First-principles data

When distrontium iridium tetroxide in I4/mmm, #139 is calculated with DFT-r2SCAN, the Ir spin moment magnitude (with SOC) is 0.18 μ_B and the net μ<sub>spin</sub> (SOC) is 0.39 μB per formula unit.
We ran DFT-r2SCAN on Cr<sub>3</sub>Rh<sub>4</sub> in C2/m, #12 and found that its Curie point is 712 K, its magnon stiffness constant D is 1590 meV Å² and its exchange stiffness constant is 13 pJ/m.
When Sc on Hf's site in cotunnite HfO2 in Pnma (in the growth that favours it most) is calculated with r2SCAN with HSE06 band edges, the ΔH<sub>f</sub> (E<sub>F</sub> = E<sub>VBM</sub> + E<sub>g</sub>/2) is 0.24 eV.
When n-type carriers in K<sub>2</sub>Ag<sub>4</sub>S<sub>3</sub> in C2/m, #12 is calculated with r2SCAN + spin-orbit coupling (remark: The undoped crystal's own electrons and holes change the coefficient by 10 μV/K or more up to 10¹⁸ per cm³ at 600 K and up to 10¹⁹ at 900 K, and the second set's often at heavier doping and lower temperature too. Those values hang on the gap, and on giving electrons and holes the same relaxation time. r2SCAN usually makes a gap too narrow. HSE06 gives these bands a gap of 0.88 eV), the Seebeck coefficient (1e+21 cm⁻³ doping, 300 K) is -5 μV/K.
We ran r2SCAN + spin-orbit coupling on W<sub>2</sub>CrRh<sub>9</sub> in P4/mmm, #123 and found that its orbital moment per Cr atom (M ∥ c) is 0.026 μ_B and its orbital moment of Cr for a-axis magnetisation is 0.020 μ_B.
When 193Ir Mössbauer spectroscopy of MgZrIr<sub>2</sub> in P4/mmm, #123 is calculated with DFT-r2SCAN, the Ir quadrupole splitting is 2.38 mm/s, the iridium electric field gradient (V<sub>zz</sub>) is 14.7 ×10²¹ V/m² and the (V<sub>xx</sub> − V<sub>yy</sub>)/V<sub>zz</sub> at the Ir site is 0.57.
When the tetragonal bismuth oxyselenide (112)/tetragonal silver orthosilicate (111) interface is calculated with r2SCAN+rVV10 with HSE06 band edges, the barrier height for electrons going from Ag<sub>4</sub>SiO<sub>4</sub> to Bi<sub>2</sub>O<sub>2</sub>Se is -0.74 eV.
When La2(CN2)NCl in Cmmm (at 600 K) is calculated with DFT-r2SCAN, the a-axis phonon thermal conductivity κ<sub>ph</sub> is 1.5 W/(m·K), the LTC along the b-axis is 1.8 W/(m·K) and the κ<sub>lat</sub> (c axis) is 3.3 W/(m·K).
When Sr<sub>3</sub>Ir<sub>2</sub>O<sub>9</sub> in R-3c, #167 is calculated with r2SCAN + spin-orbit coupling, the orbital moment per Ir atom (M ∥ c) is -0.040 μ_B and the orbital moment of Ir for a-axis magnetisation is -0.011 μ_B.
We ran r2SCAN+rVV10 on Mg4Se3S in R3m and found that its vibrational Helmholtz free energy at 298 K is -9 meV/atom.
When a pair made of an aluminum vacancy and calcium incorporated on the lanthanum sublattice in rhombohedral lanthanum aluminate is calculated with DFT-HSE06 (remark: the host may rearrange around Ca_La–v_Al(+1); a lower state of Ca_La–v_Al(+1) may be missing; the host may rearrange around Ca_La–v_Al(0); a level of Ca_La–v_Al may be missing), the (+/0) defect level above the top of the valence band is 0.73 eV and the (+/0) defect level below the bottom of the conduction band is 4.74 eV.
When F-43m InP(100) on I-42d MgGeAs2(001) is calculated with r2SCAN+rVV10 with dielectric-dependent hybrid r2SCAN band edges (remark: not checked against measurements), the barrier height for holes going from InP to MgGeAs<sub>2</sub> is -0.16 eV.
When arsenic at an interstitial site in diamond cubic silicon in Fd-3m, #227 is calculated with DD-RSH-CAM, the zero-phonon line for electron capture in charge state +1 is 0.62 eV, the Franck-Condon shift d<sub>FC</sub> for capture of an electron by a center of charge +1 is 0.18 eV, the mean phonon energy E<sub>ph</sub> for capture of an electron by the +1 charge state is 30 meV, the PL band maximum ħω_max for radiative capture of a CBM electron in charge state +1 is 0.44 eV and the emission linewidth at 300 K for electron capture by the +1 charge state is 0.24 eV.
When Sr<sub>5</sub>AuAs<sub>2</sub>O in Cmc2<sub>1</sub>, #36 is calculated with r2SCAN+rVV10, the gold electric field gradient (V<sub>zz</sub>) is 26.2 ×10²¹ V/m², the (V<sub>xx</sub> − V<sub>yy</sub>)/V<sub>zz</sub> at the Au site is 0.26, the unsigned quadrupole coupling constant (QCC) of Au is 346 MHz and the Au NQR frequency ν<sub>NQR</sub> (highest line) is 175 MHz.
We ran DFT-r2SCAN on Ru<sub>2</sub>Pt in P-3m1, #164 and found that its platinum electric field gradient (V<sub>zz</sub>) is 5.52 ×10²¹ V/m² and its (V<sub>xx</sub> − V<sub>yy</sub>)/V<sub>zz</sub> at the Pt site is 0.00.
When Fe<sub>2</sub>Ni<sub>7</sub>Zn<sub>2</sub> in P-1, #2 is calculated with r2SCAN + spin-orbit coupling, the orbital magnetic moment of iron with spins along [1 0.09 −0.94] is 0.053 μ_B and the orbital magnetic moment of iron with spins along [1 0.78 0.77] is 0.052 μ_B.
When Cu<sub>2</sub>ZnSnSe<sub>3</sub>S in P1, #1 is calculated with DFT-r2SCAN, the per-axis rms displacement of Cu atoms from equilibrium at 0 K is 0.054 Å, the per-axis rms displacement of Zn atoms from equilibrium at 0 K is 0.049 Å, the per-axis rms displacement of Sn atoms from equilibrium at 0 K is 0.039 Å, the per-axis rms displacement of Se atoms from equilibrium at 0 K is 0.043 Å and the per-axis rms displacement of S atoms from equilibrium at 0 K is 0.051 Å.
We ran DFT-r2SCAN on ErPt2Si in Pnma and found that its universal elastic anisotropy (A<sub>U</sub>) is 0.44.
We ran r2SCAN+rVV10 on Rb<sub>2</sub>AgRuBr<sub>6</sub> in C2/m, #12 and found that its calculated band gap E<sub>g</sub> is 0.6 eV.
When RbAu<sub>2</sub>Pb<sub>2</sub> in C2/m, #12 is calculated with DFT-r2SCAN, the unsigned quadrupole coupling constant (QCC) of Au is 395 MHz and the Au NQR frequency ν<sub>NQR</sub> (highest line) is 200 MHz.
When VCrRhPt in I-4m2, #119 is calculated with r2SCAN + spin-orbit coupling, the orbital moment per Cr atom (M ∥ c) is 0.003 μ_B and the orbital moment of Cr for a-axis magnetisation is 0.012 μ_B.
We ran r2SCAN+rVV10 on 189Os Mössbauer spectroscopy of Os<sub>2</sub>OF<sub>8</sub> in C2/m, #12 and found that its signed quadrupole coupling constant (QCC) of Os is -19.78 mm/s, its osmium electric field gradient (V<sub>zz</sub>) is -27.8 ×10²¹ V/m² and its (V<sub>xx</sub> − V<sub>yy</sub>)/V<sub>zz</sub> at the Os site is 0.49.
When interstitial Ag in amorphous Zr2Al2O7 (mean over sites, Fermi level at the valence band's top, against fcc Ag) is calculated with DFT-r2SCAN (remark: the same calculation in HSE06 failed its lab check; a learned potential made the glass), the defect formation energy (q = +3) is 0.06 eV, the defect formation energy (q = +2) is -0.05 eV, the defect formation energy (q = +1) is 0.09 eV, the defect formation energy (q = 0) is 3.47 eV and the defect formation energy (q = -1) is 6.57 eV.
When LiGdOSe in P4/nmm, #129 is calculated with r2SCAN + spin-orbit coupling, the magnetic anisotropy constant K is -0.24 MJ/m³ and the anisotropy energy E<sub>ani</sub> is -0.10 meV per magnetic atom.